Calculated properties

crystal, symmetry, system, method, remark, result
Zr3AlC, "Cmcm, No. 63", -, DFT (r2SCAN), -, B0 134 GPa
Mg2Fe3Si3N8, "P-4, No. 81", -, DFT (r2SCAN), -, B0 189 GPa
ThOBr, "P4/nmm, No. 129", -, r2SCAN+rVV10, -, magnetization M 0.25 μ_B/atom
ScPtSi, Pnma, -, DFT (r2SCAN), -, magnetization M 0.00 μ_B/atom
SrTeO3, "P2_1/c, No. 14", temperature: 300, Boltzmann equation in r2SCAN, -, mean fractional phonon linewidth ⟨Γ/ω⟩ at T = 300 K from r²SCAN 3.0 %; r2SCAN coherence fraction κC/(κP + κC) at 300 K 31 %
HfTi2TaN4, I4/mmm, -, linear response in PBEsol, -, electron-phonon coupling constant λ 1.16
ThRu4As10P2, C2/m, temperature: 300, DFT (r2SCAN), -, "max. principal κL (300 K, BTE, r2SCAN) 5.45 W/m·K; isotope-pure κph at T = 300 K, averaged over directions (BTE, r2SCAN) 5.35 W/m·K; 4-phonon to total scattering rate ratio for heat-carrying modes (phonon BTE, r2SCAN, 300 K) 7.6 %; cutoff MFP giving half of the total lattice thermal conductivity at 300 K by the BTE with the r2SCAN meta-GGA 20.0 nm; phononic thermal conductivity κph parallel to the crystallographic a axis at 300 K from the BTE at the r2SCAN level 5.07 W/m·K; lattice contribution to the thermal conductivity along b at 300 K (Boltzmann transport, r2SCAN meta-GGA) 5.30 W/m·K"
GaAlN2, P3m1, -, hybrid DFT (HSE06), -, computed minimum direct energy gap 4.25 eV
cubic pyrochlore Ca2Ta2O7(111) surface, -, -, DFT (r2SCAN), may be polar, surface energy σ 2.23 J m-2
NbNiTe5, "Cmcm, No. 63", -, "r2SCAN+rVV10, from the Fermi surface", -, mean plasma energy ħω_p 2.95 eV
FeIr3O6, "R3, No. 146", -, r2SCAN+U, -, volume 10.8 A^3/atom
24R-SiC, -, -, hybrid DFT (HSE06), -, p-type Fermi surface complexity factor calculated with the HSE06 hybrid functional 2.1; HSE06 hole effective mass along the lightest direction 1.13 m0; largest principal hole effective mass (HSE06) 1.72 m0; smallest HSE06 direct gap between the top two valence bands near the band edge 0.01 eV; assured hole complexity factor calculated with the HSE06 hybrid functional 2.1; assured HSE06 hole DOS effective mass 2.08 m0